Calculated properties

At the PET-MAD-S 1.6+D3(BJ) (machine-learned potential) level, CdMg3S3Te in #156 ((0001) biaxial strain, ε = +2%) shows a strain energy per atom of 5.243 meV per atom and a mean in-plane stress σ_∥ (positive = tensile) of 1.640 GPa. According to GFN1-xTB (tight binding), GeSi2N4 in Imma (+3.38% shear strain between [010] and [001]) has a strain energy per atom of 5.869 meV per atom and a shearing stress (τ) of 5.896 GPa. At the PBEsol level, ordered In1.5Ga0.5O3 in #146 ((10-10) biaxial strain, ε = -1.6%) shows a strain energy per atom of 5.287 meV per atom and a mean in-plane stress σ_∥ (positive = tensile) of -4.193 GPa. At the PET-OMat-S (machine-learned potential) level, Ru2Rh in C2/c (+2.4% uniaxial strain along [001], other dimensions held) shows a strain energy per atom of 11.10 meV per atom and a tension-positive uniaxial stress of 10.60 GPa. At the PBE level, titanium orthosilicate (TiSiO4) in #65 ((001) biaxial strain, ε = -1%) shows a strain energy per atom of 2.707 meV per atom and a mean in-plane stress σ_∥ (positive = tensile) of -4.316 GPa. At the r2SCAN level, ClH2LiO in #63 ((100) biaxial strain, ε = +1.5%) shows a strain energy per atom of 0.888 meV per atom and a mean in-plane stress σ_∥ (positive = tensile) of 0.845 GPa. According to rigid-ion Morse (force field), the strontium zirconium oxide Sr2ZrO4 in #55 ((010) biaxial strain, ε = +1%) has a strain energy per atom of 1.586 meV per atom and a mean in-plane stress σ_∥ (positive = tensile) of 1.639 GPa. At the GFN1-xTB (tight binding) level, InGa5N6 in P3m1 (+3% biaxial strain in the (0001) plane) shows a strain energy per atom of 13.92 meV per atom and a mean in-plane stress σ_∥ (positive = tensile) of 5.207 GPa. According to PBEsol, L21 AlFe2Nb ((001) biaxial strain, ε = -0.75%) has a strain energy per atom of 2.279 meV per atom and a mean in-plane stress σ_∥ (positive = tensile) of -3.505 GPa. According to PET-MAD-S 1.6 (machine-learned potential), HfZr2N3 in I4/mmm (+2% biaxial strain in the (100) plane) has a strain energy per atom of 12.11 meV per atom and a mean in-plane stress σ_∥ (positive = tensile) of 7.906 GPa. At the PET-OMat-S (machine-learned potential) level, cubic perovskite lanthanum aluminum oxide ((110) biaxial strain, ε = +3%) shows a strain energy per atom of 24.17 meV per atom and a mean in-plane stress σ_∥ (positive = tensile) of 11.09 GPa. At the PBEsol level, In2PAs in Cm (+1.6% biaxial strain in the (001) plane, other dimensions held) shows a strain energy per atom of 5.866 meV per atom and a mean in-plane stress σ_∥ (positive = tensile) of 2.159 GPa. According to GFN1-xTB (tight binding), zinc-blende AlP in F-43m (-1.5% uniaxial strain along [110]) has a strain energy per atom of 1.554 meV per atom and a tension-positive uniaxial stress of -1.574 GPa. According to r2SCAN, hcp elemental silver ((11-20) biaxial strain, ε = +0.75%) (remark: doubtful: the k-mesh, or the interpolation on it, may be too coarse) has a strain energy per atom of 1.034 meV per atom and a mean in-plane stress σ_∥ (positive = tensile) of 1.217 GPa. According to MACE-MPA-0 (machine-learned potential), ClHNa2 in #166 ((0001) plane strained biaxially by -2.4%, remaining dimensions unchanged) has a strain energy per atom of 4.980 meV per atom and a mean in-plane stress σ_∥ (positive = tensile) of -1.921 GPa. At the GFN1-xTB (tight binding) level, In4NPAs2 in Pm (-1.2% uniaxial strain along [010]) shows a strain energy per atom of 0.645 meV per atom and a tension-positive uniaxial stress of -0.760 GPa.